Formula & Case & Method & Shortest interfacial O-In bond, adsorbate O to substrate In [angstrom] & Shortest interfacial C-O bond, adsorbate C to substrate O [angstrom] & Length of the shortest O-H···O H-bond, measured from the surface H atom to the acceptor [angstrom] & Largest change in d(Mo–C) from the free to the adsorbed molecule [angstrom] & Largest change in d(C–O) from the free to the adsorbed molecule [angstrom] \\
\hline
Mo(CO)6 adsorbed on hydroxylated bixbyite In2O3(111), with 3.4 bridging OH per nm² & coverage 0.56 per nm², intact & r2SCAN+rVV10 & 2.20 & 1.37 & 2.07 & 0.197 & 0.121 \\